Calculated properties

| compound | system | functional | remark | Si 2p binding energy minus its mean over interior atoms of the silicon without the defect [eV] |
|---|---|---|---|---|
| Si2N2O on Si(001) | Si atom (bonded to 1 N at 1.76 Å and 3 Si at 2.35 to 2.47 Å; 1.3 Å from the defect's centre; 0.7 Å into the Si from the interface) at an O vacancy (charge 0; 0.5 Å into the amorphous Si2N2O from the interface) in a stack | HSE06 ΔSCF | atoms' shifts narrowly missed their lab check; one small model of the interface; the frozen core made Si's shifts 12% too large in test molecules | 0.81 |
| SiO2 on Si(001) | Si atom (bonded to 4 Si at 2.33 to 2.35 Å; 2.6 Å from the defect's centre; 6.4 Å into the Si from the other interface) at interstitial H (charge -1; 8.9 Å into the Si from the interface) in a stack | r²SCAN ΔSCF on HSE06 geometries | atoms' shifts narrowly missed their lab check; one small model of the interface; the frozen core made Si's shifts 12% too large in test molecules | -0.56 |